At the N12 level, SrLa4Te5 (space group I4/mmm) shows a N(E) within ~0.4 eV of E_F of 1.090 states/eV per atom.

According to MACE-MPA-0 (machine-learned potential), a neutral hydrogen interstitial (H_i) in Mg5Zn (space group P4/mmm, no. 123) (54-atom supercell, Zn-rich conditions) has an energy of formation of -0.02 eV.

At the revTPSS level, a niobium dopant on a chromium site (NbCr) in chromium dinitride (space group P63/mmc, no. 194) (1 of 18 replaced) (remark: doubtful: it includes the strain energy of another functional's geometry) shows a substitution energy E_sub of 0.29 eV.

According to PBEsol, neutral interstitial tin (Sn_i) in ZnSnSi2O7 (space group C2/c, no. 15) (44-site supercell, all Δμ = 0 relative to the elemental phases) has an energy of formation of 3.92 eV.

According to vdW-DF3-opt1, Sn substituting for Al (site 1 of 2) in TiNbAl2 (space group I-4m2) (1 in 18) has a N(E) within ~0.4 eV of E_F of 0.681 states/eV per atom.

At the optB88-vdW level, Cs2TaBr2Cl2I2 (space group Fmmm, no. 69) shows a volume of 35.6 Å^3/atom.

At the PET-OMat-S (machine-learned potential) level, a neutral zinc-on-nitrogen antisite defect (Zn_N) in AcZn2VN4 (space group I-42m, no. 121) (32-site supercell, all Δμ = 0 relative to the elemental phases) shows an energy of formation of 3.80 eV.

At the TASK level, SnSSe (space group Pmc21, no. 26) shows a median of the optical transition energies of 6.162 eV.

At the PBEsol level, Zr2VCo3(10-10) (space group P63/mmc, no. 194) (d_slab = 4.3 Å) shows a N(E) within ~0.2 eV of E_F of 1.445 states/eV per atom, a spin polarization near the Fermi level of 2.52 % and a maximum site-projected spin moment of 0.716 μB.

According to HSE06+D3(BJ), a 2D slab of PbCdBr2I2 (space group C2/m, no. 12) (1-layer) has an E_vac − E_CBM of 3.45 eV.

At the rSCAN level, a neutral nitrogen vacancy (Vac_N) (next to 6 Zr) in Zr2VCN2 (space group P3m1, no. 156) (24-atom simulation cell) (remark: doubtful) shows a spin polarization near the Fermi level of 13.38 %, a net spin magnetisation per cell of 0.160 μB and a maximum site-projected spin moment of 1.564 μB.

At the PET-MAD-S 1.6+D3(BJ) (machine-learned potential) level, ordered Mg0.25Cd0.125Hg0.625Se0.25Te0.75 (space group P1, no. 1) shows a volume of 32.9 Å^3/atom.